Ge3C [P-3m1]; AM05 (remark: doubtful); electronic density of states near the Fermi level (within about 0.2 eV) 0.105 states/eV per atom
ScBP2 [P-3m1], at a pressure of 7.5 GPa; DFT-LDA; electronic density of states near the Fermi level (within about 0.2 eV) 0.274 states/eV per atom